r2SCAN shifted to the HSE06 gap gives beta-BaMo2TeO9 an onset of direct absorption at 1 per μm of 4.17 eV, a calculated onset above band gap of 0.07 eV, an onset of direct absorption at 10 per μm of 4.30 eV, a direct absorption at 589 nm of 0.00 per μm and an efficiency of an ideal solar cell 0.5 μm thick by direct absorption of 0.0 %.
r2SCAN shifted to the HSE06 gap gives Tb5O4(SeO3)2Cl3 [C2/m] (remark: 4f levels left out) an onset of direct absorption at 1 per μm of 5.72 eV, a calculated onset above band gap of 0.33 eV, an onset of direct absorption at 10 per μm of 5.96 eV, a direct absorption at 589 nm of 0.00 per μm and an efficiency of an ideal solar cell 0.5 μm thick by direct absorption of 0.0 %.
r2SCAN+rVV10 shifted to the HSE06 gap gives C10H20ClNO3 [#9] an onset of direct absorption at 1 per μm of 6.75 eV, a calculated onset above band gap of 0.03 eV, an onset of direct absorption at 10 per μm of 8.06 eV, a direct absorption at 589 nm of 0.00 per μm and an efficiency of an ideal solar cell 0.5 μm thick by direct absorption of 0.0 %.
r2SCAN+U shifted to the HSE06 gap gives Sr2FeO3Cl [#129] an onset of direct absorption at 1 per μm of 4.02 eV, a calculated onset above band gap of 0.13 eV, an onset of direct absorption at 10 per μm of 4.16 eV, a direct absorption at 589 nm of 0.00 per μm and an efficiency of an ideal solar cell 0.5 μm thick by direct absorption of 0.0 %.